Computed values

When Ag₂ZnSiO₄ in Pc is calculated with DFT (r2SCAN), the powder SHG coefficient is 9.45 pm/V, the maximum second-order NLO coefficient d for co-polarized fundamental and SH waves is 22.2 pm/V and the Miller's ratio is 0.335 pm/V.